First-principles data

## gaseous SnH3, name: tin trihydride
ωB97X-D3(BJ) results
harmonic wave number ν̃ of vibration 1 of 6 in order of increasing energy: 666 cm-1
harmonic wave number ν̃ of vibration 2 of 6 in order of increasing energy: 721 cm-1
harmonic wave number ν̃ of vibration 3 of 6 in order of increasing energy: 722 cm-1
harmonic wave number ν̃ of vibration 4 of 6 in order of increasing energy: 1921 cm-1
harmonic wave number ν̃ of vibration 5 of 6 in order of increasing energy: 1945 cm-1
harmonic wave number ν̃ of vibration 6 of 6 in order of increasing energy: 1945 cm-1

## Si2N2O (Cmc21), vacancy of O next to interstitial H, charge -1, C1 symmetry, local vibrational mode: the 2nd highest of 2, in a phonon gap
PBEsol at r2SCAN's lattice results
remark: its lab check passed, but had no case like this
harmonic wavenumber: 806 cm-1

## GaAs, H–C complex (H_i–C_As), charge 0, C3v symmetry, local vibrational mode: the 2nd highest of 4, a bend or wag of H across its bond to C, 2-fold degenerate
HSE06 at r2SCAN's lattice results
vibrational wavenumber in the harmonic approximation using a cell with 64 sites and a single k point: 800 cm-1

## clean Cu(111), band of the in-plane vibration of H bonded to three Cu (2 modes per cell) at the reacting site after the step EtSH → SEt* + H* (EtSH dissociates at a bond to H), simulation cell of 0.9 nm²
r2SCAN+rVV10 results
remark: such values missed their lab check in r2SCAN+rVV10; the product may have lower forms
intensity-weighted band center in the harmonic approximation: 821 cm-1
harmonic wavenumber with deuterium substituted for hydrogen: 581 cm-1

## gaseous TiFCl⁺, doublet, cation of: chlorofluorotitanium
ωB97X-D3(BJ) results
harmonic wave number ν̃ of vibration 1 of 3 in order of increasing energy: 117 cm-1
harmonic wave number ν̃ of vibration 2 of 3 in order of increasing energy: 530 cm-1
harmonic wave number ν̃ of vibration 3 of 3 in order of increasing energy: 833 cm-1

## gaseous PtI2⁻, doublet, anion of: platinum diiodide
ωB97X-D3(BJ) results
harmonic wave number ν̃ of vibration 1 of 4 in order of increasing energy: 26 cm-1
harmonic wave number ν̃ of vibration 2 of 4 in order of increasing energy: 35 cm-1
harmonic wave number ν̃ of vibration 3 of 4 in order of increasing energy: 152 cm-1
harmonic wave number ν̃ of vibration 4 of 4 in order of increasing energy: 218 cm-1

## gaseous WOBr⁻, triplet, anion of: bromooxotungsten
ωB97X-D3(BJ) results
remark: a ground state's spin is unsure
harmonic wave number ν̃ of vibration 1 of 3 in order of increasing energy: 54 cm-1
harmonic wave number ν̃ of vibration 2 of 3 in order of increasing energy: 209 cm-1
harmonic wave number ν̃ of vibration 3 of 3 in order of increasing energy: 994 cm-1

## hydroxylated (-111)-oriented monoclinic HfO2 surface with 2.3 × 10¹⁴ terminal and 2.3 × 10¹⁴ bridging OH per cm², band of the O-H stretch of OH bonded to Hf (one mode per cell) at the reacting site before the step O-H* + HfBr4 → O-HfBr3* + HBr, simulation cell of 1.3 nm²
r2SCAN+rVV10 results
remark: such values missed their lab check in r2SCAN+rVV10
harmonic wavenumber: 3809 cm-1
anharmonic wavenumber estimated from a Morse potential: 3623 cm-1
harmonic wavenumber with deuterium substituted for hydrogen: 2772 cm-1

## gaseous InHI2, name: hydridodiiodoindium
ωB97X-D3(BJ) results
harmonic wave number ν̃ of vibration 1 of 6 in order of increasing energy: 55 cm-1
harmonic wave number ν̃ of vibration 2 of 6 in order of increasing energy: 209 cm-1
harmonic wave number ν̃ of vibration 3 of 6 in order of increasing energy: 243 cm-1
harmonic wave number ν̃ of vibration 4 of 6 in order of increasing energy: 367 cm-1
harmonic wave number ν̃ of vibration 5 of 6 in order of increasing energy: 485 cm-1
harmonic wave number ν̃ of vibration 6 of 6 in order of increasing energy: 1916 cm-1

## amorphous SiO2 slab bearing 4.1 OH per square nanometer of surface, band of the symmetric C-H stretch of CH3 bonded to Si (3 modes per cell) at the reacting site after the step O-H* + SiMe3(OEt) → O-SiMe3* + EtOH, simulation cell of 1.5 nm²
rev-vdW-DF2 results
remark: such values missed their lab check in r2SCAN+rVV10; one small patch, and a learned potential made the glass; the product may have lower forms
intensity-weighted band center in the harmonic approximation: 2937 cm-1

## gaseous NiHF⁺, doublet, rearranged, cation of: fluorohydridonickel
ωB97X-D3(BJ) results
harmonic wave number ν̃ of vibration 1 of 3 in order of increasing energy: 332 cm-1
harmonic wave number ν̃ of vibration 2 of 3 in order of increasing energy: 462 cm-1
harmonic wave number ν̃ of vibration 3 of 3 in order of increasing energy: 3947 cm-1

## bare α-Al2O3(0001), band of the antisymmetric Al-O stretch of O bonded to three Al and Hf (mixed with the skeletal bend at Al bonded to six O; one mode per cell) at the reacting site after the step HfCl4 → HfCl3* + Cl*, 1.4 nm² cell
rev-vdW-DF2 results
remark: such values missed their lab check in r2SCAN+rVV10; the product may have lower forms
harmonic wavenumber: 777 cm-1

## clean 2×1-reconstructed Si(001) surface, band of the antisymmetric Si-H stretch of SiH3 bonded to Si (one mode per cell) at the reacting site after the step Si2H6(g) → Si2H5* + H* (at the two atoms of one dimer (bare Si and bare C)), simulation cell of 2.4 nm²
rev-vdW-DF2 results
remark: the product may have lower forms
harmonic wavenumber: 2145 cm-1

## otherwise H-covered 4H-SiC(000-1) with bilayer steps, band of the Si-H stretch of SiH3 bonded to Si (the lower in wavenumber of 2 such; one mode per cell) at the reacting site after the step SiH4(g) → SiH3* + H* (at an atom of a step's edge and the lower terrace's nearest (bare Si and bare C); with very narrow terraces), simulation cell of 2.6 nm²
rev-vdW-DF2 results
remark: the product may have lower forms
harmonic wavenumber: 2089 cm-1

## GaN, H–Mn complex (H_i–Mn_Ga), charge +1, Cs symmetry, local vibrational mode: the highest of 4, mainly a stretch of N-H
DFT-r2SCAN results
harmonic wavenumber: 3413 cm-1
harmonic LVM frequency ω after D-for-H substitution at the defect: 2485 cm-1
ν̃_harm (¹⁴N → ¹⁵N at an N 1.02 Å from the defect H): 3407 cm-1

## H-covered Ge(001)-2×1, with its top layer of Si, band of the scissor of SiH2 bonded to two Ge (2 modes per cell) at the reacting site before the step H* + H* → H2(g) (with both atoms from the first of two neighbouring top atoms that aren't dimerised (SiH-H and SiH-H); each site atom also has an outer H), simulation cell of 2.6 nm²
DFT-PBEsol results
intensity-weighted band center in the harmonic approximation: 854 cm-1

## gaseous ZnH(SH)⁺, doublet, cation of: hydrido(sulfanyl)zinc
ωB97X-D3(BJ) results
harmonic wave number ν̃ of vibration 1 of 6 in order of increasing energy: 290 cm-1
harmonic wave number ν̃ of vibration 2 of 6 in order of increasing energy: 336 cm-1
harmonic wave number ν̃ of vibration 3 of 6 in order of increasing energy: 341 cm-1
harmonic wave number ν̃ of vibration 4 of 6 in order of increasing energy: 605 cm-1
harmonic wave number ν̃ of vibration 5 of 6 in order of increasing energy: 2057 cm-1
harmonic wave number ν̃ of vibration 6 of 6 in order of increasing energy: 2681 cm-1

## gaseous SiBr3⁺, singlet, cation of: tribromosilyl radical
ωB97X-D3(BJ) results
harmonic wave number ν̃ of vibration 1 of 6 in order of increasing energy: 115 cm-1
harmonic wave number ν̃ of vibration 2 of 6 in order of increasing energy: 115 cm-1
harmonic wave number ν̃ of vibration 3 of 6 in order of increasing energy: 205 cm-1
harmonic wave number ν̃ of vibration 4 of 6 in order of increasing energy: 285 cm-1
harmonic wave number ν̃ of vibration 5 of 6 in order of increasing energy: 627 cm-1
harmonic wave number ν̃ of vibration 6 of 6 in order of increasing energy: 628 cm-1

## gaseous VO2Br⁺, doublet, cation of: bromodioxovanadium
ωB97X-D3(BJ) results
harmonic wave number ν̃ of vibration 1 of 6 in order of increasing energy: 64 cm-1
harmonic wave number ν̃ of vibration 2 of 6 in order of increasing energy: 128 cm-1
harmonic wave number ν̃ of vibration 3 of 6 in order of increasing energy: 250 cm-1
harmonic wave number ν̃ of vibration 4 of 6 in order of increasing energy: 442 cm-1
harmonic wave number ν̃ of vibration 5 of 6 in order of increasing energy: 1122 cm-1
harmonic wave number ν̃ of vibration 6 of 6 in order of increasing energy: 1182 cm-1

## zinc blende SiGe, O–H complex (O_i–H_i), an ordered alloy, charge +1, C1 symmetry, local vibrational mode: the 4th highest of 5 found about its light atoms
DFT-r2SCAN results
remark: further local modes may be missing
harmonic wavenumber: 472 cm-1
harmonic LVM frequency ω after D-for-H substitution at the defect: 463 cm-1
ω_harm (¹⁶O→¹⁸O at defect O): 462 cm-1
harmonic LVM frequency ω with one ³⁰Si instead of ²⁸Si at a distance of 1.72 Å from the defect O atom: 466 cm-1

## β-Si3N4(0001) surface terminated with 6.0 NH2 and 6.0 NH per nm², band of the antisymmetric N-H stretch of weakly hydrogen-bonded NH2 bonded to Si (2 modes per cell) at the reacting site before the step N-H* + SiMe2(NMe2)2 → N-SiMe(NMe2)2* + CH4, simulation cell of 1.5 nm²
DFT-PBEsol results
remark: such values missed their lab check in r2SCAN+rVV10
intensity-weighted band center in the harmonic approximation: 3509 cm-1

## c-In2O3, H–Al complex (H_i–Al_In), charge +1, C1 symmetry, local vibrational mode: the highest of 4, mainly a stretch of O-H
RPBE at r2SCAN's lattice results
remark: rough, as the stretch pulls hard on its neighbours
harmonic wavenumber: 3311 cm-1

## InGaZnO4 (P2/m, #10), vacancy–N complex (V_In–N_O), Ga and Zn ordered in rows, charge +4, C1 symmetry, local vibrational mode: the highest of 5
DFT-r2SCAN results
remark: its lab check passed, but had no case like this; the structure may be metastable in r2SCAN
harmonic wavenumber: 1494 cm-1
ν̃_harm (¹⁴N → ¹⁵N at the defect's N): 1459 cm-1
harmonic frequency ω with an O atom 1.23 Å away from the defect's N labeled as ¹⁸O instead of ¹⁶O: 1478 cm-1

## gaseous TeOCl2, name: dichlorooxotellurium
ωB97X-D3(BJ) results
harmonic wave number ν̃ of vibration 1 of 6 in order of increasing energy: 132 cm-1
harmonic wave number ν̃ of vibration 2 of 6 in order of increasing energy: 203 cm-1
harmonic wave number ν̃ of vibration 3 of 6 in order of increasing energy: 229 cm-1
harmonic wave number ν̃ of vibration 4 of 6 in order of increasing energy: 371 cm-1
harmonic wave number ν̃ of vibration 5 of 6 in order of increasing energy: 392 cm-1
harmonic wave number ν̃ of vibration 6 of 6 in order of increasing energy: 951 cm-1

## gaseous SbOCl, name: chlorooxoantimony
ωB97X-D3(BJ) results
harmonic wave number ν̃ of vibration 1 of 3 in order of increasing energy: 205 cm-1
harmonic wave number ν̃ of vibration 2 of 3 in order of increasing energy: 374 cm-1
harmonic wave number ν̃ of vibration 3 of 3 in order of increasing energy: 935 cm-1

## gaseous NbF3⁻, doublet, anion of: niobium trifluoride
ωB97X-D3(BJ) results
remark: a ground state's spin is unsure
harmonic wave number ν̃ of vibration 1 of 6 in order of increasing energy: 34 cm-1
harmonic wave number ν̃ of vibration 2 of 6 in order of increasing energy: 140 cm-1
harmonic wave number ν̃ of vibration 3 of 6 in order of increasing energy: 158 cm-1
harmonic wave number ν̃ of vibration 4 of 6 in order of increasing energy: 531 cm-1
harmonic wave number ν̃ of vibration 5 of 6 in order of increasing energy: 573 cm-1
harmonic wave number ν̃ of vibration 6 of 6 in order of increasing energy: 628 cm-1